Computed values

crystal & system & method & remark & result \\
\hline
gaseous SnS2 & name: tin disulfide & binary-encounter-Bethe (BEB) theory on G0W0 levels//ωB97X-D3(BJ) & not checked against measurements & electron energy E$_{max}$ at peak ionization cross section 54 eV \\
the reaction Co(CO)4* → Co(CO)3* + CO* on Co/Si-terminated CoSi(100) precovered with 3.4 CO per nm² & 1.17 nm² cell & harmonic transition-state theory on optB88-vdW//rev-vdW-DF2 & the same calculation in rev-vdW-DF2 missed its lab check on clean surfaces' barriers; only an estimate, as no saddle converged; may be too fast, as any rise to the separated fragments isn't counted & log10(reaction probability per collision from the gas) at 300 °C, site blocking by the layer ignored 0.0 \\
loss of N(CH$_3$)$_2$ from cyclopentadienyl Al(N(CH$_3$)$_2$)2(Cp)* to give Al(N(CH$_3$)$_2$)(Cp)* and N(CH$_3$)$_2$* on the Al termination of NiAl(100) & - & r2SCAN+rVV10//rev-vdW-DF2 & the same calculation in rev-vdW-DF2 missed its lab check; an adsorbate's ring lies on the surface, and has nearly left its metal & forward barrier E$_a$,fwd, referenced to the adsorbed reactant 0.87 eV \\
H-terminated Ge(100)-(2×1) (one H per dimer atom) & etch step (*Ge)2GeBr2 + HBr(g) → (*Ge)GeBr3 + *GeH (HBr breaking the Ge-Ge back bond; once the site has reacted with 1 HBr), 1.28 nm² surface cell & r2SCAN+rVV10 & - & ZPE correction to the reactant adsorption energy 0.02 eV; ZPE correction to ΔE$_{rxn}$ (product relative to separated reactants) 0.05 eV \\